{"formula": "a-InGaZnO₄ obtained at a quenching rate of 3 K ps⁻¹", "case": "In atom (bonded to 5 O; to 6 O without the defect; 2.42 Å from the defect) at an O vacancy holding one H (charge +1; as H on metal; the missing O was bonded to 2 In and 1 Ga; nearest metals Ga at 1.8 Å, In at 2.0 Å, In at 2.4 Å, Zn at 3.2 Å and Zn at 3.3 Å)", "xc": "r2SCAN", "remark": "not checked against measurements; a learned potential made the glass; without the cell's charged background, about 0.2 eV higher per unit of positive charge; with the core hole its sign may differ", "initial-state In 1s binding-energy shift (relative to its element's mean in the defect-free film) [eV]": 0.51, "initial-state In 1s binding-energy shift (relative to the same atom without the defect) [eV]": 0.41}
{"formula": "non-crystalline In–Ga–Zn oxide with [In]:[Ga]:[Zn] = 10:1:1", "case": "In atom (bonded to 6 O; 3.20 Å from the defect) at interstitial H (charge +1; as a hydroxyl; nearest metals In at 2.5 Å, In at 2.6 Å, In at 2.6 Å, In at 2.9 Å and In at 3.1 Å)", "xc": "r2SCAN", "remark": "not checked against measurements; a learned potential made the glass; without the cell's charged background, about 0.2 eV higher per unit of positive charge; with the core hole its sign may differ", "initial-state In 1s binding-energy shift (relative to its element's mean in the defect-free film) [eV]": 0.04, "initial-state In 1s binding-energy shift (relative to the same atom without the defect) [eV]": 0.04}
{"formula": "In-Zn-O in the amorphous phase (In:Zn at. ratio 1:3)", "case": "In atom (bonded to 5 O; 2.62 Å from the defect) at interstitial H (charge +1; as a hydroxyl; nearest metals Zn at 2.4 Å, Zn at 2.5 Å, Zn at 2.5 Å, Zn at 2.5 Å and In at 2.6 Å)", "xc": "r2SCAN", "remark": "not checked against measurements; a learned potential made the glass; without the cell's charged background, about 0.2 eV higher per unit of positive charge; with the core hole its sign may differ", "initial-state In 1s binding-energy shift (relative to its element's mean in the defect-free film) [eV]": 0.25, "initial-state In 1s binding-energy shift (relative to the same atom without the defect) [eV]": 0.07}
{"formula": "non-crystalline In–Ga–Zn oxide with [In]:[Ga]:[Zn] = 5:1:6", "case": "In atom (bonded to 5 O; 3.85 Å from the defect) at an O vacancy holding one H (charge +1; as H on metal; the missing O was bonded to 1 In, 1 Ga and 1 Zn; nearest metals Ga at 1.8 Å, Zn at 2.0 Å, In at 2.5 Å, Zn at 3.3 Å and In at 3.8 Å)", "xc": "r2SCAN", "remark": "not checked against measurements; a learned potential made the glass; without the cell's charged background, about 0.2 eV higher per unit of positive charge; with the core hole its sign may differ", "initial-state In 1s binding-energy shift (relative to its element's mean in the defect-free film) [eV]": 0.27, "initial-state In 1s binding-energy shift (relative to the same atom without the defect) [eV]": 0.01}
{"formula": "non-crystalline In–Ga–Zn oxide with [In]:[Ga]:[Zn] = 4:1:1", "case": "In atom (bonded to 6 O; 3.54 Å from the defect) at interstitial H (charge +1; as a hydroxyl; nearest metals In at 2.4 Å, In at 2.8 Å, In at 2.8 Å, In at 2.9 Å and Ga at 3.0 Å)", "xc": "r2SCAN", "remark": "not checked against measurements; a learned potential made the glass; without the cell's charged background, about 0.2 eV higher per unit of positive charge; with the core hole its sign may differ", "initial-state In 1s binding-energy shift (relative to its element's mean in the defect-free film) [eV]": 0.01, "initial-state In 1s binding-energy shift (relative to the same atom without the defect) [eV]": 0.16}
{"formula": "amorphous In-Ga-Zn oxide (In:Ga:Zn = 2:1:1)", "case": "In atom (bonded to 5 O; 3.89 Å from the defect) at an O vacancy (charge +2; the missing O was bonded to 1 In, 1 Ga and 2 Zn; nearest metals Zn at 1.9 Å, Ga at 2.0 Å, In at 2.0 Å, Zn at 2.7 Å and Zn at 3.7 Å)", "xc": "r2SCAN", "remark": "not checked against measurements; a learned potential made the glass; includes a lasting rearrangement of the glass; without the cell's charged background, about 0.2 eV higher per unit of positive charge; with the core hole its sign may differ", "initial-state In 1s binding-energy shift (relative to its element's mean in the defect-free film) [eV]": 0.11, "initial-state In 1s binding-energy shift (relative to the same atom without the defect) [eV]": 0.52}
{"formula": "In-Ga-O in the amorphous phase (In:Ga at. ratio 1:1)", "case": "In atom (bonded to 5 O and 1 H; to 6 O without the defect; 1.96 Å from the defect) at an O vacancy holding one H (charge +1; as H on metal; the missing O was bonded to 3 In and 1 Ga; nearest metals Ga at 1.9 Å, In at 2.2 Å, In at 2.5 Å, In at 2.8 Å and In at 3.2 Å)", "xc": "r2SCAN", "remark": "not checked against measurements; a learned potential made the glass; without the cell's charged background, about 0.2 eV higher per unit of positive charge; with the core hole its sign may differ", "initial-state In 1s binding-energy shift (relative to its element's mean in the defect-free film) [eV]": 0.02, "initial-state In 1s binding-energy shift (relative to the same atom without the defect) [eV]": 0.45}
{"formula": "In-Zn-O in the amorphous phase (In:Zn at. ratio 1:5)", "case": "In atom (bonded to 4 O; to 6 O without the defect; 2.59 Å from the defect) at an O vacancy (charge 0; the missing O was bonded to 3 In and 2 Zn; nearest metals In at 1.5 Å, Zn at 2.2 Å, Zn at 2.3 Å, In at 2.6 Å and In at 2.6 Å)", "xc": "r2SCAN", "remark": "not checked against measurements; a learned potential made the glass; with the core hole its sign may differ", "initial-state In 1s binding-energy shift (relative to its element's mean in the defect-free film) [eV]": 0.55, "initial-state In 1s binding-energy shift (relative to the same atom without the defect) [eV]": 0.74}
{"formula": "non-crystalline In–Ga–Zn oxide with [In]:[Ga]:[Zn] = 2:2:1", "case": "In atom (bonded to 5 O; 2.99 Å from the defect) at interstitial H (charge +1; as a hydroxyl; nearest metals In at 2.6 Å, In at 2.8 Å, In at 2.9 Å, In at 3.0 Å and Ga at 3.1 Å)", "xc": "r2SCAN", "remark": "not checked against measurements; a learned potential made the glass; without the cell's charged background, about 0.2 eV higher per unit of positive charge; with the core hole its sign may differ", "initial-state In 1s binding-energy shift (relative to its element's mean in the defect-free film) [eV]": 0.41, "initial-state In 1s binding-energy shift (relative to the same atom without the defect) [eV]": 0.32}
{"formula": "amorphous form of In₂O₃", "case": "In atom (bonded to 6 O; 3.51 Å from the defect) at interstitial H (charge -1; as a hydroxyl; nearest metals In at 2.6 Å, In at 2.7 Å, In at 2.8 Å, In at 2.8 Å and In at 3.1 Å)", "xc": "r2SCAN", "remark": "not checked against measurements; a learned potential made the glass; it may ionize in a larger cell; metals trap two of the electrons, and in HSE06 such forms are almost never as stable as charge +1; includes a lasting rearrangement of the glass; without the cell's charged background, about 0.2 eV higher per unit of positive charge; with the core hole its sign may differ", "initial-state In 1s binding-energy shift (relative to its element's mean in the defect-free film) [eV]": 0.20, "initial-state In 1s binding-energy shift (relative to the same atom without the defect) [eV]": -0.15}
{"formula": "In-Zn-O in the amorphous phase (In:Zn at. ratio 1:2)", "case": "In atom (with a share of the trapped electrons; neighbours O at 2.14, 2.19, 2.31 and 2.33 Å; nearest metal Zn at 2.87 Å; 5.55 Å from the defect) at interstitial H (charge -1; as a hydroxyl; nearest metals Zn at 2.4 Å, Zn at 2.5 Å, In at 2.6 Å, In at 2.6 Å and In at 2.8 Å)", "xc": "r2SCAN", "remark": "not checked against measurements; a learned potential made the glass; it may ionize in a larger cell; metals trap two of the electrons, and in HSE06 such forms are almost never as stable as charge +1; includes a lasting rearrangement of the glass; without the cell's charged background, about 0.2 eV higher per unit of positive charge; with the core hole its sign may differ", "initial-state In 1s binding-energy shift (relative to its element's mean in the defect-free film) [eV]": 0.23, "initial-state In 1s binding-energy shift (relative to the same atom without the defect) [eV]": 0.11}
{"formula": "non-crystalline In–Ga–Zn oxide with [In]:[Ga]:[Zn] = 3:1:2", "case": "In atom (with a share of the trapped electrons; neighbours O at 2.09, 2.23 and 2.27 Å; nearest metal In at 2.90 Å; 3.72 Å from the defect) at interstitial H (charge -1; as a hydroxyl; nearest metals Zn at 2.3 Å, Ga at 2.4 Å, Zn at 2.7 Å, In at 2.8 Å and Ga at 2.8 Å)", "xc": "r2SCAN", "remark": "not checked against measurements; a learned potential made the glass; it may ionize in a larger cell; metals trap two of the electrons, and in HSE06 such forms are almost never as stable as charge +1; includes a lasting rearrangement of the glass; without the cell's charged background, about 0.2 eV higher per unit of positive charge; with the core hole its sign may differ", "initial-state In 1s binding-energy shift (relative to its element's mean in the defect-free film) [eV]": 0.29, "initial-state In 1s binding-energy shift (relative to the same atom without the defect) [eV]": 0.05}
{"formula": "non-crystalline In–Ga–Zn oxide with [In]:[Ga]:[Zn] = 1:2:1", "case": "In atom (bonded to 6 O; 3.59 Å from the defect) at an O vacancy holding one H (charge +1; as H on metal; the missing O was bonded to 1 Ga and 3 Zn; nearest metals Zn at 1.7 Å, Zn at 1.9 Å, Zn at 2.1 Å, Ga at 2.7 Å and In at 3.5 Å)", "xc": "r2SCAN", "remark": "not checked against measurements; a learned potential made the glass; without the cell's charged background, about 0.2 eV higher per unit of positive charge; with the core hole its sign may differ", "initial-state In 1s binding-energy shift (relative to its element's mean in the defect-free film) [eV]": -0.04, "initial-state In 1s binding-energy shift (relative to the same atom without the defect) [eV]": 0.08}
{"formula": "non-crystalline In–Ga–Zn oxide with [In]:[Ga]:[Zn] = 1:1:2", "case": "In atom (bonded to 5 O and 1 H; to 5 O without the defect; 1.85 Å from the defect) at an O vacancy holding two H (charge 0; as two H on metals; the missing O was bonded to 2 In and 2 Zn; nearest metals Zn at 2.1 Å, Zn at 2.2 Å, In at 2.2 Å, In at 2.5 Å and Zn at 3.5 Å)", "xc": "r2SCAN", "remark": "not checked against measurements; a learned potential made the glass; with the core hole its sign may differ", "initial-state In 1s binding-energy shift (relative to its element's mean in the defect-free film) [eV]": 0.09, "initial-state In 1s binding-energy shift (relative to the same atom without the defect) [eV]": -0.05}
{"formula": "amorphous In-Ga-Zn oxide (In:Ga:Zn = 4:2:3)", "case": "In atom (bonded to 6 O; 2.75 Å from the defect) at interstitial H (charge +1; as a hydroxyl; nearest metals Zn at 2.2 Å, Zn at 2.6 Å, In at 2.6 Å, In at 2.7 Å and In at 2.8 Å)", "xc": "r2SCAN", "remark": "not checked against measurements; a learned potential made the glass; without the cell's charged background, about 0.2 eV higher per unit of positive charge; with the core hole its sign may differ", "initial-state In 1s binding-energy shift (relative to its element's mean in the defect-free film) [eV]": 0.08, "initial-state In 1s binding-energy shift (relative to the same atom without the defect) [eV]": 0.32}